First-principles data

Cu1 Ir1 S2 (R-3m) by optB88-vdW → ΔH_f -0.44 eV atom⁻¹
Cs1 P2 Rb1 Zn2 (P-3m1) by SevenNet-0 (machine-learned potential) → ΔH_f -0.44 eV atom⁻¹
hexagonal Pd2Ge (P-62m) by PET-OMat-S (machine-learned potential) → ΔH_f -0.53 eV atom⁻¹
Ag1 Al1 O2 (I-42d) by TPSS → ΔH_f -1.92 eV atom⁻¹
GaAl2In2BAs6 (Cm) by GAM → ΔH_f 0.13 eV atom⁻¹
Al3 Ir5 (Cmmm) by optB86b-vdW (remark: doubtful: it includes the strain energy of another functional's geometry) → ΔH_f -0.58 eV atom⁻¹
Al4 Cl4 S3 Se1 (P3m1) by DFT (LDA) → ΔH_f -1.40 eV atom⁻¹
SrBiS2Cl (C2/m) by r2SCAN+SOC (remark: doubtful: it includes the strain energy of another functional's geometry) → ΔH_f -1.47 eV atom⁻¹
Hf1 Nb1 O7 Si2 (C2) by TM (remark: doubtful: it includes the strain energy of another functional's geometry) → ΔH_f -2.70 eV atom⁻¹
V2Al (Cmcm) by AM05 (remark: doubtful: it includes the strain energy of another functional's geometry) → ΔH_f -0.15 eV atom⁻¹
B20 CoGe (P213) by DFT-PBEsol → ΔH_f -0.30 eV atom⁻¹
Ba1 Li2 O4 Sn1 (I-42m) by SCAN+rVV10 → ΔH_f -2.30 eV atom⁻¹